r²SCAN gives Cu2InSn (Amm2) a N(E_F) with SOC of 0.30 per eV per atom.
r2SCAN+U predicts that LaMnO₃ (C2/c) has an average Bader volume of La of 17.6 Å³, an average Bader volume of Mn of 7.4 Å³ and an average Bader volume of O of 11.8 Å³.
r²SCAN gives TlAgNpS3 (Cmcm) a density of states effective mass for electrons of 5.2 m₀, a N_c at room temperature of 3e+20 cm^-3, an energy offset of the next same-spin conduction band of 0.00 eV, a hole mass of 2.3 m₀, a hole density-of-states effective mass of 3.9 m₀ and a valence-band effective DOS at room temperature of 1.9e+20 cm^-3.
r²SCAN predicts that CaZnSn (P6₃mc) has a mean Bader effective charge Q_B of Ca of 1.35 e, a mean Bader effective charge Q_B of Zn of -0.30 e and a mean Bader effective charge Q_B of Sn of -1.05 e.
r²SCAN gives ordered Zr₀.₇₅Ti₀.₂₅Rh (P4/mmm) an intensity reflection coefficient at 450 nm of 44 %, an intensity reflection coefficient at 550 nm of 47 %, an intensity reflection coefficient at 633 nm of 53 % and an intensity reflection coefficient at 650 nm of 54 %.
r²SCAN predicts that EuAlF₅ (Immm) has a volume magnetization μ_0M of 0.78 T.
r2SCAN+rVV10 gives TaV₂S₆ (P1̄) a total magnetic moment per atom of 0.32 Bohr magnetons per atom.
r2SCAN+rVV10 predicts that C₃H₁₀BF₄N (P2₁/m) has a hydrostatic pressure coefficient of the energy gap of 190 meV/GPa, a calculated bandgap volume deformation potential α_V of -3.12 eV, a calculated direct band gap deformation potential ∂E_g,dir/∂ln V of -3.24 eV and a B of 16.4 GPa.
r2SCAN+rVV10 predicts that C₇H₅F₂NO (P2₁) has a mean Bader effective charge Q_B of C of 0.43 e, a mean Bader effective charge Q_B of H of 0.19 e, a mean Bader effective charge Q_B of O of -1.25 e, a mean Bader effective charge Q_B of N of -1.34 e and a mean Bader effective charge Q_B of F of -0.69 e.
HSE06 predicts that BaSrVF6 (P-31c) has a max abs(m) in V atomic spheres of 2.29 Bohr magnetons.
r²SCAN gives Fr₂TlYbF₆ (Fm3̄m) a total magnetic moment per atom of 0.10 Bohr magnetons per atom.
r²SCAN gives Au2PdIn (P4/mmm) a formation enthalpy of -0.31 eV per atom.
r2SCAN+U predicts that Rb₂UPuO₆ (Fm3̄m) has an EFG tensor eigenvalue V_zz for Rb of 0.108 ×10²¹ V/m², an EFG asymmetry parameter η at the Rb site of 0.00, a magnitude of the Rb quadrupole coupling constant of 0.349 MHz, a highest-frequency Rb NQR line of 0.175 MHz, an EFG tensor eigenvalue V_zz for O of 2.61 ×10²¹ V/m² and an EFG asymmetry parameter η at the O site of 0.16.
r²SCAN predicts that Ba₂Ga₃Ge (Pmm2) has a cell volume per atom of 28.3 Å³ per atom.
r2SCAN+rVV10 gives Tl₂CdBr₃Cl (Immm) a hole eff. mass (c direction) of 0.47 m₀, a hole effective mass along [100] of 0.91 m₀ and a hole effective mass along b of 3.6 m₀.
r²SCAN predicts that ZnGe(SO₄)₃ (R3c) has a bulk-to-shear modulus ratio of 1.85, a speed of sound (longitudinal) of 6.20 km/s, a transverse sound velocity of 3.47 km/s, a v_m of 3.87 km/s, a Debye characteristic temperature of 496 K and a glass limit of κ_lat of 1.4 W m⁻¹ K⁻¹.
r²SCAN predicts that CeZrTaN₃ (P2₁/m) has an ε_2^inter(3 eV) of 7.8 and an ε_2^inter(5 eV) of 7.7.
r²SCAN gives Rb₅PuO₆ (C2/m) an elastic modulus c46 of -2.6 GPa.
r²SCAN gives Ag₂ZnAl₃ (P6₃/mmc) an ε_2^inter(3 eV) of 12 and an ε_2^inter(5 eV) of 3.0.
r²SCAN gives Sr2AuZnN (P21/m) (remark: metallic, and in good metals electrons carry most of the heat) a bulk-to-shear modulus ratio of 2.59, a speed of sound (longitudinal) of 3.45 km/s, a transverse sound velocity of 1.74 km/s, a v_m of 1.95 km/s, a Debye characteristic temperature of 203 K and a glass limit of κ_lat of 0.47 W m⁻¹ K⁻¹.
r2SCAN+rVV10 gives Rb₃HS (P1̄) a shortest Rb–H distance of 2.78 Å and a shortest Rb–S distance of 3.19 Å.
r2SCAN shifted to the HSE06 gap predicts that MgZr₂O₅ (Cmcm) has a refractive index n along [100] at λ = 589 nm of 1.90, a refractive index for 589 nm light polarised parallel to the b-axis of 1.96 and a real part of the refractive index for E ∥ c at 589 nm of 1.89.
r²SCAN predicts that Heusler Cu₂TiIn (Fm3̄m) has an unscreened Drude ħω_p of 4.46 eV, a lowest bulk plasmon energy of 13.71 eV, a solar absorptance at zero transmittance of 53 %, a VLT (10 nm film) of 41 % and an average interband ε₂ between 800 and 2500 nm of 17.
r²SCAN predicts that BaPt₂Al₂ (I4/mmm) has a shortest Pt–Al distance of 2.51 Å and a shortest Ba–Pt distance of 3.43 Å.